First-principles data

crystal	space group	case	theory	remark	result
CaMg5La2	I4/mmm	(100) surface, 7.4 Å film	HSE06	-	density of states within about 0.2 eV of the Fermi energy 0.876 states/eV per atom
Pd14CrTe	P4/mmm, #123	V_Pd⁰ (site 3 of 5), 32-atom supercell	OFR2	doubtful	net spin magnetisation per cell 2.037 μ_B
Al3LaS6	R3, #146	-	PET-MAD-S 1.6 (machine-learned potential)	-	bulk elastic modulus 78 GPa
Ni2CoMn	I4/mmm, #139	-	PBEsol	-	net spin moment 1.20 μB/atom
GeSi3C3Sn	Amm2, #38	(010) face, 6.9 Å thick film	HISS	doubtful: it includes the strain energy of another functional's geometry	E_surf 1.86 J/m²
AgLaSrSTe2	Cmcm, #63	-	HISS	-	computed direct gap Eg,dir 2.255 eV
Sc3AsTe2	C2/c	-	r2SCAN-L	-	density of states within about 0.4 eV of the Fermi energy 0.588 states/eV per atom
CaBi2O4	R-3m	sheet, 2 layers	rev-vdW-DF2	-	computed band gap 2.41 eV